First-principles data

Crystal, Symmetry, Theory, Result
BaSc₂Sb₂O, P4/mmm, PBEsol with spin–orbit coupling, plasma energy ħω_p 2.2 eV; ⟨v_F²⟩^(1/2) 0.45 ×10⁶ m/s; sum of the spin-up and spin-down DOS at the Fermi energy 0.22 per eV per atom; electron-phonon coupling parameter λ_ep 0.20; λ_tr 0.21; energy below which phonons contribute 50% of the transport coupling constant λ_tr 22 meV
Cu₇Ag, P4/mmm, r2SCAN, a-axis plasma energy 8.8 eV; c-axis plasma frequency 8.5 eV
TiTaC₂, P4/mmm, PBEsol with spin–orbit coupling, a-axis plasma energy 6.2 eV; c-axis plasma frequency 6.3 eV
BaPtSb, P-6m2, PBEsol with spin–orbit coupling, plasma energy ħω_p 4.2 eV; ⟨v_F²⟩^(1/2) 0.50 ×10⁶ m/s; sum of the spin-up and spin-down DOS at the Fermi energy 0.76 per eV per atom; electron-phonon coupling parameter λ_ep 0.87; λ_tr 0.92; energy below which phonons contribute 50% of the transport coupling constant λ_tr 6.2 meV
Y₂IrAl₄Ge₂, I4/mmm, PBEsol with spin–orbit coupling, plasma energy ħω_p 2.9 eV; ⟨v_F²⟩^(1/2) 0.56 ×10⁶ m/s; sum of the spin-up and spin-down DOS at the Fermi energy 0.19 per eV per atom; electron-phonon coupling parameter λ_ep 0.17; λ_tr 0.18; energy below which phonons contribute 50% of the transport coupling constant λ_tr 17 meV
Pd₅TlP, P4/mmm, PBEsol with spin–orbit coupling, a-axis plasma energy 2.9 eV; c-axis plasma frequency 3.8 eV
Mg₃Pd, P6₃cm, r2SCAN, plasma energy ħω_p 5.4 eV; ⟨v_F²⟩^(1/2) 0.72 ×10⁶ m/s; electron–phonon coupling-weighted log-average phonon energy ħω_log 12 meV; Allen–Dynes root-mean-square phonon frequency ω_2 19 meV; electron-phonon coupling constant λ times mean square phonon energy 120 meV²; λ-weighted median phonon energy 12 meV
Sr₃Ir₄Sn₄, I-43m, r2SCAN, plasma energy ħω_p 2.1 eV; ⟨v_F²⟩^(1/2) 0.21 ×10⁶ m/s; sum of the spin-up and spin-down DOS at the Fermi energy 0.90 per eV per atom; electron-phonon coupling parameter λ_ep 0.64; λ_tr 0.65; energy below which phonons contribute 50% of the transport coupling constant λ_tr 12 meV